First-principles data

- Pt₃In in I4/mmm: HSE03 calculated band gap 0.00 eV [measured: Pt3In (Cu3Au type, Pm-3m): band gap 0 eV (a metal, no gap)]
- Cs2VBr4I2 in I4/mmm: PBEsol calculated band gap 0.00 eV
- Bi₂SbTe₃ in P3̄m1: LDA calculated band gap 0.00 eV
- Y₃FeMg₅ in P6̄2m, at the lattice parameters of Y₃FeIn₅: HISS calculated band gap 0.00 eV
- Ni₂Cu₄Al in R3m: OFR2 calculated band gap 0.00 eV
- TlHBr₂ in I4/mcm, +3% shear deformation between [110] and [001]: TASK calculated band gap 4.44 eV
- cesium thallium trichloride (CsTlCl₃) in Pm3̄m: LDA calculated band gap 0.00 eV [measured: CsTlCl3 (perovskite): optical gap 2.5 eV (approximate)]
- NbW in Amm2, under uniaxial strain of +1.6% in the [001] direction: PBEsol calculated band gap 0.00 eV
- cotunnite hafnium oxide in Pnma, -3% biaxial strain parallel to (001): PBEsol calculated band gap 3.15 eV [measured: unstrained HfO2 (phase not stated): band gap 5.8 eV (approximate)]
- MgZn3Hg2Te6 in C2: GLLB-SC calculated band gap 1.24 eV
- SrRhAg2F8 in I-4m2: HSE06 calculated band gap 0.00 eV
- MnRh2In in P4/mmm: r2SCAN calculated band gap 0.00 eV
- Rb₂CaMgAs₂ in P4̄m2: PBEsol calculated band gap 1.14 eV
- YbPdAs in P6̄2m: HSE12 (remark: 4f levels left out) calculated band gap 0.00 eV
- WAs in P4/nmm: r²SCAN-L calculated band gap 0.00 eV
- ordered Cd₀.₅Zn₀.₅Se₀.₈₇₅Te₀.₁₂₅ in P3m1, +6.75% shear deformation between [112̄0] and [0001]: r2SCAN calculated band gap 0.27 eV
- SrSiTaVO8 in P3: LC-ωPBE calculated band gap 10.10 eV
- Ba2Mg3Sb2O2 in I4/mmm: HSE06 calculated band gap 1.50 eV
- GdPd₂In₃ in P6/mmm: MGGAC calculated band gap 0.00 eV
- Sn₃PtS₇Te in R3m, +3% axial strain along [0001] at fixed cross-section: LC-ωPBE calculated band gap 5.64 eV
- YRu₂Hg₃ in P6/mmm, at the lattice parameters of YRu₂Zn₃: HSE06 calculated band gap 0.00 eV
- Sc₃SbIn₂F₁₄ in Imm2, P = 5 GPa: r2SCAN calculated band gap 3.91 eV
- HfSnPt2Se8 in P2/m, +1.5% biaxial strain in the (001) plane: HSE06 calculated band gap 0.65 eV
- Be₂Mg₃SSe₄ in I4̄m2: GW (G0W0 from r²SCAN) calculated band gap 4.38 eV